DFT results

## low-cristobalite SiO₂ (101) facet terminated by single silanols at 4.9/nm², C atom (bonded to 2 H, C and Al; C-C 1.54 Å, C-Al 1.98 Å) of intact adsorbed Al(iBu)3, 0.61 nm⁻² coverage
r2SCAN ΔSCF on r2SCAN+rVV10 geometries results
remark: not checked against measurements
core-level C 1s binding-energy shift (relative to C bonded to 2 H, C and Al in gaseous Al(iBu)3): -0.93 eV
initial-state part of the C 1s shift (relative to C bonded to 2 H, C and Al in gaseous Al(iBu)3): -0.40 eV
final-state (screening) part of the C 1s shift (relative to C bonded to 2 H, C and Al in gaseous Al(iBu)3): -0.53 eV